* CeNiP [P63/mmc]: DFT (r2SCAN) epitaxial strain on GaAs(111) (best simple symmetry-preserving lattice match) 1.6 %